r²SCAN gives intermetallic La8Al2Sn (Immm, #71) a mean imaginary part of the interband dielectric function from 800 to 2500 nm of 49.
r²SCAN gives intermetallic ZrTiIr (Pnma, #62) a mean imaginary part of the interband dielectric function from 800 to 2500 nm of 35.
r²SCAN gives intermetallic Pd2PtAg2Au2 (C2/m, #12) a mean imaginary part of the interband dielectric function from 800 to 2500 nm of 46.
r²SCAN predicts that lanthanum nickel bismuth arsenide (La2Ni4BiAs3) (P-4m2, #115) has a mean imaginary part of the interband dielectric function from 800 to 2500 nm of 29.